Formula, Space group, System, Theory, Remark, Result
hydroxylated m-HfO2(001) surface at a bridging OH coverage of 7.6 nm⁻², -, "band of the bend of OH bonded to two Hf (the highest in wavenumber of 5 such; one mode per cell) at the reacting site after the step O-H* + HfCl4 → O-HfCl3* + HCl, cell area 1.1 nm²", DFT-PBEsol, "not checked against measurements; the product may have lower forms; rough, from few k-points", per-cell infrared absorption intensity summed over x and y in the surface plane 140 km/mol
clean TiN (100) facet, -, "reaction Mo(NtBu)2(NMe2)2 → Mo(NtBu)2(NMe2)* + NMe2* (Mo(NtBu)2(NMe2)2 = bis(tert-butylimido)bis(dimethylamido)molybdenum) at a full inhibitor layer of butanal (bound by butanal → C4H7O* + ½ H2; 5.6 per nm²), 1.78 nm² supercell", rev-vdW-DF2//r2SCAN+rVV10, "not checked against measurements; from a constrained structure, not a true saddle; its electronic state is in doubt; the inhibitors move aside, over an unknown barrier", reaction barrier from the adsorbed state 4.89 eV
C6H6 adsorbed on Ir(211), -, -, rev-vdW-DF2, -, "shortest interfacial C–Ir bond, adsorbate C to surface Ir 2.15 Å; d_max(C-C) within the adsorbate 1.47 Å"
diamond cubic Si, Fd-3m, "Tl on Si's site, charge 0, spin 1/2, about C3v symmetry, nucleus: Si with 4 Si at 2.35 to 2.36 Å, 7.89 Å from the atom with the most spin, mean of 3 alike", DD-PBE0 on HSE06 geometries, probably depends on the cell's size, net spin within the atom's Voronoi cell 0.010 electrons
"loss of a C atom from CNH* to the Si-terminated NbSi2(10-12) surface, leaving NH* + C*", -, -, optB88-vdW//rev-vdW-DF2, the same calculation in rev-vdW-DF2 missed its lab check, activation energy from the adsorbed reactant 1.27 eV
wet-chemical Si-H bond oxidation by aqueous H2O2 in a Si(GeH3)(SiH3)(OH)-H cluster representing SiGe, -, "extra explicit H2O: 3, etchant: 1 mol/L, reaction type: multistep oxidation", ωB97M-V/C-PCM//B3LYP-D4, this method missed its lab check, "Gibbs free energy of the reactant complex relative to the separated reactants at 25 °C 25.5 kJ/mol; free energy of the adduct intermediate relative to the isolated reactants at 25 °C 81.8 kJ/mol; ΔG(TS2) vs. separated reactants (O–H formation, Si–H and O–O scission, H transfer, 25 °C) 130.4 kJ/mol; relative Gibbs energy of the post-reaction complex (25 °C, separated reactants as zero) -422.8 kJ/mol"
the gas-phase dissociative electron attachment e⁻ + GaHF → GaF + H⁻, -, -, CCSD(T)//ωB97X-D3(BJ), not checked against measurements, thermochemical threshold at 0 K 0.09 eV
"breaking of the Si-N bond in a cluster model of SiBN, Si(NH2)3-NHBH2, on reaction with OH⁻ in the aqueous phase", -, "associative attack at 1 molar etchant, with 3 more water molecules included explicitly", LC-ωPBE-D3(BJ)/SMD//B3LYP-D4, this method missed its lab check, "Gibbs free energy of the reactant complex relative to the separated reactants at 25 °C 32.0 kJ/mol; free energy of TS1 (Si–O formation with H transfer) relative to the isolated reactants at 25 °C 74.0 kJ/mol; free energy of the adduct intermediate relative to the isolated reactants at 25 °C 36.8 kJ/mol; relative Gibbs energy of TS2 (Si-N cleavage and H transfer, 25 °C, separated reactants = 0) 78.2 kJ/mol; relative Gibbs energy of the post-reaction complex (25 °C, separated reactants as zero) -32.0 kJ/mol"
gaseous W(OMe)5, -, -, PBE0-D3(BJ), -, closest W-O separation between the central atom and its ligands 1.854 Å; largest W-O separation between central W and a ligand O 1.936 Å; partial charge on the central W from IAO population analysis 1.82 e; atoms-in-molecules (AIM) charge of the central W atom 2.80 e
wurtzite aluminium nitride, "P6_3mc, hexagonal", "phosphorus atom occupying an aluminum lattice site (P_{Al}), most stable configuration of each charge state", DFT-HSE06, not checked against measurements, "formation energy relative to the unstrained crystal at -1.5% hydrostatic volume strain, defect charge 0 69 meV; formation energy relative to the unstrained crystal at +1.5% hydrostatic volume strain, defect charge 0 -72 meV; ΔE_form (-2% biaxial strain, (001) plane, q = 0) -210 meV; ΔE_form (+2% biaxial strain, (001) plane, q = 0) 178 meV; change in defect formation energy at -1% strain under uniaxial stress along [100] for charge state 0, most favorable orientation -36 meV; change in defect formation energy at +1% strain under uniaxial stress along [100] for charge state 0, most favorable orientation 31 meV"
"a-InGaZnO4 (low density, 5.24 g/cc)", -, "In atom (bonded to 5 O; 3.73 Å from the defect) at an O vacancy (charge +2; the missing O was bonded to 1 In, 1 Ga and 1 Zn; nearest metals Ga at 2.1 Å, In at 2.4 Å, Zn at 2.4 Å, Zn at 2.8 Å and In at 3.2 Å)", DFT-r2SCAN, "not checked against measurements; a learned potential made the glass; without the cell's charged background, about 0.2 eV higher per unit of positive charge; with the core hole its sign may differ", In 1s BE shift (initial state only) vs. mean In BE of the defect-free film 0.12 eV; defect-induced initial-state shift in the In 1s binding energy of the same atom 0.03 eV
rhombohedral diantimony tritelluride, "R-3m, rhombohedral", "germanium atom occupying a tellurium lattice site (Ge_{Te}), at the 6c position, 3 × Sb at ⟨d⟩ = 3.00 Å, Δμ = 0 for every species exchanged, relative to its elemental phase", r2SCAN+rVV10 with HSE06 band edges, an unsure finite-size correction; not checked against measurements, formation energy with the Fermi level at midgap 0.91 eV; most stable charge state with the Fermi level at midgap -2 e